DFT (r2SCAN) gives tantalum substituting for hafnium (TaHf) in Ba3Hf2ZrO9 (P-3m1, no. 164) (site fraction 1/6) (remark: doubtful: the moment doesn't fit the electron count, so bands are partly filled on this k-mesh) a net magnetic moment of the simulation cell (spin only) of 0.556 μB and a maximum site-projected spin moment of 0.110 μB.
DFT-PBEsol gives a neutral cadmium vacancy (VCd) in defect chalcopyrite cadmium thioaluminate (I-4, no. 82) (calculated in a cell of 35 atoms) a net magnetic moment of the simulation cell (spin only) of 2 μB and a maximum site-projected spin moment of 0.229 μB.
DFT-PBEsol predicts that tin substituting for phosphorus (SnP) (site 4 of 4) in InAl2BP4 (Pm, no. 6) (site fraction 1/16) (remark: doubtful) has a net magnetic moment of the simulation cell (spin only) of 0.399 μB and a maximum site-projected spin moment of 0.054 μB.
r2SCAN+D3(BJ) predicts that Ag substituting for Ge in orthorhombic CuGeO3 (Pmma) (1 in 8) (remark: not the ground state) has a net magnetic moment of the simulation cell (spin only) of 5 μB and a maximum site-projected spin moment of 0.698 μB.